{"compound": "α-cristobalite SiO2(101) surface with 4.9 single silanol groups per nm²", "system": "surface O atom (bonded to Si, and to Si of the adsorbate; 0.3 Å below the adsorbate-free surface's top heavy atom) beside the adsorbed product of the step O-Si(nPr)(OMe)2* + H2O → O-Si(OH)(OMe)2* + C3H8 (earlier: Si(nPr)(OMe)3 binds at O-H and loses OMe as MeOH), 0.61 nm⁻² coverage", "method": "r²SCAN ΔSCF on r²SCAN+rVV10 geometries", "remark": "its lab check passed, but had no case like this; the product may have lower forms", "O 1s BE (vs. E_vac of the adsorbate-free surface, one-point calibration to experiment) [eV]": 538.00, "O 1s binding energy shift relative to the substrate peak [eV]": 0.03, "initial-state component of the O 1s binding energy shift with respect to the substrate line [eV]": 0.00, "final-state term of ΔEB(O 1s) relative to the substrate peak [eV]": 0.03}
{"compound": "aqueous conversion of [MoO2(H3SiO4)2(H2O)2] (distorted octahedral, singlet, ligand bound by 2 O, protonated at O ×6) to [MoO2(H3SiO4)2(H2O)] (trigonal bipyramidal, singlet, ligand bound by 2 O, protonated at O ×6)", "system": "balanced by liquid water; ligand, in any protonation state: silicate", "method": "ωB97M-V/SMD//B3LYP-D4 with no outer waters", "remark": "not checked against measurements", "standard Gibbs energy change (ΔG°, 25 °C) [kJ/mol]": 0.1}
{"compound": "the gas-phase dissociation CH2I → CH2 + I", "method": "B2GP-PLYP-D3(BJ)//ωB97X-D3(BJ)", "remark": "not checked against measurements", "bond dissociation energy (BDE) at 0 K [eV]": 2.73}
{"compound": "CH3C(C)OH* → CH2C(C)OH* + H* on Ir(211)", "method": "rev-vdW-DF2", "remark": "not checked against measurements", "reaction energy for separately adsorbed reactants and products [eV]": -0.41}
{"compound": "polar orthorhombic Hf0.5Zr0.5O2 with both Si substitution (3.12% of cation sites) and uncompensated O-site vacancies (1.56% of O sites)", "system": "unstressed, disorder represented by a single Zr16Hf15SiO63 quasirandom cell", "method": "r²SCAN+rVV10", "mean net Bader charge of Si [e]": 1.86, "mean net Bader charge of Hf [e]": 2.73, "mean net Bader charge of Zr [e]": 2.69, "mean net Bader charge of O [e]": -1.36}
{"compound": "InGaZnO4 in the amorphous phase", "system": "Ga atom (bonded to 4 O; 3.11 Å from the defect) at an O vacancy (charge +2; the missing O was bonded to 2 In and 1 Zn; nearest metals Zn at 2.1 Å, In at 2.2 Å, In at 2.4 Å, Ga at 3.1 Å and Ga at 3.4 Å)", "method": "DFT-r2SCAN", "remark": "such values missed their lab check; a learned potential made the glass", "⁷¹Ga NMR quadrupolar coupling parameter C_Q [MHz]": -12.8, "ηQ": 0.30}
{"compound": "β-Si3N4(0001) surface with 6.0 NH2 groups and 6.0 NH groups per nm²", "system": "etch step (*N)2(*NH)SiBr + HF(g) + H2O(g) → (*N)2SiBrF···*NH2 + H2O(g) (HF adding across the Si-N back bond (to *NH), with H2O as the proton's relay), A_cell = 1.50 nm²", "method": "rev-vdW-DF2//r²SCAN+rVV10", "remark": "r2SCAN+rVV10 missed its lab check on barriers; other bonds change too; the product isn't quite the equation's", "activation energy of the reverse reaction starting from the adsorbed products [eV]": 2.06}
{"compound": "gas-phase protolysis Rh(acac)(cod) + HCOOH → Rh(HCOO)(cod) + Hacac", "system": "Hacac: acetylacetone (enol), acac: acetylacetonate, cod: 1,5-cyclooctadiene", "method": "transition-state theory with Eckart tunneling on PBE0-D3(BJ)//ωB97X-D3(BJ)", "remark": "the same calculation in ωB97M-V missed its lab check on rates; overstated, as the saddle lies below the reactants", "log10 of the bimolecular rate constant in cm³/(molecule·s) at 100 °C (high-pressure limit)": -14.0, "log10 of the bimolecular rate constant in cm³/(molecule·s) at 200 °C (high-pressure limit)": -13.7, "log10 of the bimolecular rate constant in cm³/(molecule·s) at 300 °C (high-pressure limit)": -13.9, "log10 of the bimolecular rate constant in cm³/(molecule·s) at 400 °C (high-pressure limit)": -14.0}
{"compound": "Al2O3 (amorphous) on WSe2 (monolayer)", "system": "Al atom (bonded to 4 O at 1.69 to 1.87 Å; 2.0 Å into the amorphous Al2O3 from the interface) in a stack", "method": "r²SCAN ΔSCF on HSE06+D3(BJ) geometries", "remark": "atoms' shifts narrowly missed their lab check; one small model of the interface; the frozen core made Al's shifts 12% off in test molecules", "aluminum 2p binding energy minus its average over the interior of the amorphous Al2O3 layer [eV]": -1.22}
{"compound": "Cu", "space_group": "Fm-3m", "system": "sheared along [100] on (001), cell otherwise free to relax", "method": "RPBE", "true shear stress at a shear strain of 12.2% [GPa]": 5.48, "true shear stress at a shear strain of 14% [GPa]": 4.60}
{"compound": "beta-Ga2O3", "system": "interstitial Co atom (Co_i)", "method": "DFT-r2SCAN", "remark": "a lower state may be missing", "unpaired-electron count n_unp at a net charge of +4": 1, "unpaired-electron count n_unp at a net charge of +3": 4, "unpaired-electron count n_unp at a net charge of +2": 3, "unpaired-electron count n_unp at a net charge of +1": 2, "unpaired-electron count n_unp at a net charge of 0": 1, "local magnetic moment on the Co atom in charge state +4, within its PAW sphere [μ_B]": 0.80}
{"compound": "monoclinic ZrO2", "system": "substitutional Re on the Zr site (ReZr), total magnetic moment 2 μB for q = +1 and 3 μB for q = 0", "method": "DD-r²SCAN", "remark": "a lower electronic state was found; from an extrapolated curve; such barriers missed their lab check, and real ones can be far lower", "Eb,n (classical, CC diagram, q = +1 before capture) [eV]": 0.27}
{"compound": "*RuOF → *RuO + *F on Ru(0001) predosed with zinc to 13.8 atoms nm⁻²", "system": "slab cell with a surface area of 1.02 nm²", "method": "r²SCAN+rVV10//rev-vdW-DF2", "remark": "the same calculation in rev-vdW-DF2 missed its lab check on clean surfaces' barriers; the surface itself rearranges", "reverse activation barrier from the separately adsorbed products [eV]": 0.65}
{"compound": "aqueous-phase silicon–nitrogen bond scission by HF2⁻ in silicon oxynitride modeled as the Si(NHSiH3)(OSiH3)(OH)-NHSiH3 cluster", "system": "1 M etchant, 3 more waters treated explicitly, associative channel", "method": "ωB97M-V/SMD//B3LYP-D4", "remark": "this method missed its lab check; ωB97M-V's Si-N barriers are far below those from measured etch rates", "gas-phase electronic component of the free-energy barrier at 25 °C [kJ/mol]": -103.3, "contribution of implicit solvation to the free energy of activation at 25 °C [kJ/mol]": 72.7, "contribution of the zero-point energy change to the free energy of activation at 25 °C [kJ/mol]": 15.3, "thermal enthalpy term in the activation free energy at 25 °C [kJ/mol]": -1.9, "−TΔS contribution to ΔG‡ at 25 °C [kJ/mol]": 60.2}
{"compound": "Mo", "space_group": "Im-3m", "system": "free-standing 0.89 nm thick (110) film, 4 atomic layers, 300 K, current along [001]", "method": "PBEsol on rescaled r²SCAN geometries", "remark": "not checked against measurements", "G_ball/W [G₀/nm]": 20.4, "specific ballistic conductance Gb/A [×10¹⁵ S/m²]": 1.78, "ballistic conductance per unit area normalised by its bulk value": 1.36, "conductivity ratio σ/σ_bulk assuming equal, constant relaxation times": 1.15}
{"compound": "H interstitial in an amorphous Ga-Zn mixed oxide (Ga:Zn = 1:2 by moles of metal)", "system": "sample mean", "method": "DD-PBE0 + transition-state theory with r²SCAN prefactors", "remark": "a learned potential made the glass; the activation energy is too high, to judge by measurements", "effective activation energy of defect diffusion, charge state +1, 100 to 400 °C [eV]": 1.37}
{"compound": "one Ag atom on a freestanding ML h-BN membrane with a tetra-vacancy (B site and its three nearest-neighbour sites empty)", "method": "RPBE on r²SCAN+rVV10 geometries", "remark": "not checked against measurements; leaving the opening costs more; this method shows no barrier at that structure", "energy barrier for passing through the monolayer from its lowest-energy site [eV]": -0.10}
{"compound": "O vacancy near the interface of amorphous HfO2 on single-layer WSe2", "system": "2.0 Å into the amorphous HfO2 from interface 1, total charge 0, reaction: the O vacancy + H2 → 2 H on its cations", "method": "r²SCAN+rVV10", "remark": "one path at one site in one model; the H2 is bound to the site; not checked against measurements", "relative energy of the final state (zero: separated neutral site and H2 gas molecule) [eV]": -1.88}
{"compound": "ZrCl4 + CH3OH → Zr(CH3O)Cl3 + HCl (gas-phase protonolysis)", "method": "ωB97M-V//ωB97X-D3(BJ)", "Eckart tunnelling factor κ at 100 °C for the highest TS": 1, "Eckart tunnelling factor κ at 200 °C for the highest TS": 1, "Eckart tunnelling factor κ at 300 °C for the highest TS": 1, "Eckart tunnelling factor κ at 400 °C for the highest TS": 1}
{"compound": "Ge-Si bond breaking by HF2⁻(aq) in SiGe modeled as a Ge(OH)2F-SiH3 cluster", "system": "1 M etchant, 3 more waters treated explicitly, associative channel", "method": "PBE0-D3(BJ)/SMD//B3LYP-D4", "remark": "this method missed its lab check; B3LYP-D4 and ωB97M-V disagree, so the saddle may be misplaced; ωB97M-V's barriers for Ge and SiGe are far above those from measured etch rates", "activation free energy at 25 °C (largest rise from the reactants or any earlier minimum) [kJ/mol]": 157.1, "log10 of the per-bond transition state theory rate in s⁻¹ at 25 °C in 1 M etchant": -14.7}
{"compound": "gaseous AsCl2(NEt2)", "system": "name: dichloro(diethylamino)arsine", "method": "PBE0-D3(BJ)//ωB97X-D3(BJ)", "remark": "not checked against measurements; the ion is at best metastable", "adiabatic IP [eV]": 8.07}
{"compound": "PtPb2", "space_group": "I4/mcm", "system": "structure optimized with r2SCAN", "method": "PBEsol + Boltzmann transport with a constant mean free path", "remark": "not checked against measurements", "[ρ(B) − ρ(0)]/ρ(0) (orbital, B ⊥ J, mean of three axes, Bλ = 100 T nm) [%]": 3.0, "[ρ(B) − ρ(0)]/ρ(0) (orbital, B ⊥ J, mean of three axes, Bλ = 1000 T nm) [%]": 73, "orbital Δρ∥/ρ0 averaged over three axes at Bℓ = 100 T·nm [%]": 1.9, "orbital Δρ∥/ρ0 averaged over three axes at Bℓ = 1000 T·nm [%]": 29}
{"compound": "zinc blende SiGe", "space_group": "F-43m", "system": "Si self-interstitial (Si_i), ordered alloy, ground-state structure in each charge state", "method": "DFT-HSE06", "remark": "not checked against measurements", "defect relaxation volume in charge state +2 at EF = E_VBM [Å³]": 16.3, "charge-state +2 relaxation volume, Fermi level pinned to the conduction band edge [Å³]": 10.7, "slope of defect formation energy vs. (001) biaxial tensile strain, charge state +2, Fermi level at VBM [meV/%]": -112, "linear coefficient of E_f(ε) for uniaxial stress in the [110] direction, ε > 0 in tension, charge state +2, εF at the VBM [meV/%]": -54}
{"compound": "amorphous oxide of In and Zn in the atomic ratio 5:1", "system": "O atom (bonded to 3 In and 1 Zn; 3.84 Å from the defect) at interstitial H (charge -1; as a hydroxyl; nearest metals Zn at 2.5 Å, In at 2.6 Å, In at 2.8 Å, In at 2.9 Å and In at 2.9 Å)", "method": "HSE06 on r²SCAN geometries", "remark": "such values missed their lab check; a learned potential made the glass; it may ionize in a larger cell; metals trap two of the electrons, and in HSE06 such forms are almost never as stable as charge +1; includes a lasting rearrangement of the glass", "¹⁷O quadrupolar coupling constant C_Q [MHz]": -1.88}